| Formula | Method | Remark | VBM offset [eV] | ΔE_c [eV] |
|---|---|---|---|---|
| cation-first junction between Ga2In2AsSb3 and underlying InAs held at +0.25% strain | r²SCAN | positive if it keeps its carrier in the second material | -0.518 | 0.366 |
| cation-first junction between Ga2In2As3Sb and underlying SiGe3 held at −1.2% strain | PBE | positive if it keeps its carrier in the second material | -0.0114 | -0.807 |